Sn<sub>2</sub>GePb [I-42d] (+0.75% [001] uniaxial strain) was studied in SevenNet-0 (machine-learned potential), where its energy relative to the unstrained structure equals 0.114 meV per atom and its uniaxial stress (+ tensile, − compressive) equals 0.136 GPa.

Ru<sub>3</sub>Ga<sub>2</sub>B<sub>2</sub> [Cmmm] (+1.2% [001] uniaxial strain) was studied in PET-OMAD-S (machine-learned potential), where its energy relative to the unstrained structure equals 1.023 meV per atom and its uniaxial stress (+ tensile, − compressive) equals 2.885 GPa.

Within GFN1-xTB (tight binding), Sn<sub>3</sub>Ge<sub>2</sub>Si<sub>7</sub> [Cm] (-1.2% [001] uniaxial strain) is found to have an energy relative to the unstrained structure of 0.406 meV per atom and a uniaxial stress (+ tensile, − compressive) of -0.651 GPa.

Within r2SCAN+D4, C<sub>18</sub>H<sub>14</sub>N<sub>2</sub>S<sub>4</sub> [P2<sub>1</sub>/c] (+0.5% (100) biaxial strain) is found to have an energy relative to the unstrained structure of 0.037 meV per atom and an average in-plane stress (σ<sub>xx</sub> + σ<sub>yy</sub>)/2 (tensile > 0) of 0.101 GPa.

Within DFT (r2SCAN), stannite Cu2CdGeSe4 [I-42m] (+1% biaxial strain in the (001) plane) is found to have an energy relative to the unstrained structure of 0.927 meV per atom and an average in-plane stress (σ<sub>xx</sub> + σ<sub>yy</sub>)/2 (tensile > 0) of 0.681 GPa.

Within N12, Pb<sub>4</sub>SnS<sub>3</sub>Se<sub>2</sub> [I4/mmm] (-1% [110] uniaxial strain) is found to have an energy relative to the unstrained structure of 1.233 meV per atom and a uniaxial stress (+ tensile, − compressive) of -1.325 GPa.

Mo<sub>15</sub>Sn<sub>2</sub>Se<sub>19</sub> [R-3c] (-1% (0001) biaxial strain) was studied in DFT (r2SCAN), where its energy relative to the unstrained structure equals 0.858 meV per atom and its average in-plane stress (σ<sub>xx</sub> + σ<sub>yy</sub>)/2 (tensile > 0) equals -0.600 GPa.

Within DFT (r2SCAN), Ag<sub>8</sub>Li [P-3m1] (-2.25% [0001] uniaxial strain) (remark: doubtful) is found to have an energy relative to the unstrained structure of 3.463 meV per atom.

Within PET-MAD-S 1.6 (machine-learned potential), Ge<sub>9</sub>Sn [I-4] (-1.6% (001) biaxial strain) is found to have an energy relative to the unstrained structure of 3.869 meV per atom and an average in-plane stress (σ<sub>xx</sub> + σ<sub>yy</sub>)/2 (tensile > 0) of -1.632 GPa.

Within SevenNet-l3i5 (machine-learned potential), rhombohedral Cr<sub>2</sub>Se<sub>3</sub> [R-3] (ε<sub>biax</sub> = -3% in the (0001) plane, all other strains zero) is found to have an energy relative to the unstrained structure of 17.47 meV per atom and an average in-plane stress (σ<sub>xx</sub> + σ<sub>yy</sub>)/2 (tensile > 0) of -4.683 GPa.

Within DFT (r2SCAN), wurtzite ZnPo (+2% (0001) biaxial strain) is found to have an energy relative to the unstrained structure of 6.744 meV per atom and an average in-plane stress (σ<sub>xx</sub> + σ<sub>yy</sub>)/2 (tensile > 0) of 1.633 GPa.

Within MACE-MPA-0 (machine-learned potential), In2AlAs2Sb [P-3m1] (-0.5% biaxial strain in the (0001) plane) is found to have an energy relative to the unstrained structure of 0.272 meV per atom and an average in-plane stress (σ<sub>xx</sub> + σ<sub>yy</sub>)/2 (tensile > 0) of -0.367 GPa.

K<sub>2</sub>GeF<sub>6</sub> [P-3m1] (-1.2% (0001) biaxial strain) was studied in vdW-DF-cx, where its energy relative to the unstrained structure equals 1.028 meV per atom and its average in-plane stress (σ<sub>xx</sub> + σ<sub>yy</sub>)/2 (tensile > 0) equals -0.970 GPa.

Ga<sub>4</sub>AlSb<sub>5</sub> [Cm] (+0.8% (11-20) biaxial strain) was studied in DFT (PBEsol), where its energy relative to the unstrained structure equals 1.134 meV per atom and its average in-plane stress (σ<sub>xx</sub> + σ<sub>yy</sub>)/2 (tensile > 0) equals 0.858 GPa.

Pb3STeSe [C2/m] (-1.2% biaxial strain in the (100) plane) was studied in MACE-MPA-0 (machine-learned potential), where its energy relative to the unstrained structure equals 1.491 meV per atom and its average in-plane stress (σ<sub>xx</sub> + σ<sub>yy</sub>)/2 (tensile > 0) equals -0.645 GPa.

Within vdW-DF-cx, chalcopyrite-type CuPN<sub>2</sub> (ε<sub>biax</sub> = +1.6% in the (100) plane, all other strains zero) is found to have an energy relative to the unstrained structure of 7.221 meV per atom and an average in-plane stress (σ<sub>xx</sub> + σ<sub>yy</sub>)/2 (tensile > 0) of 7.236 GPa.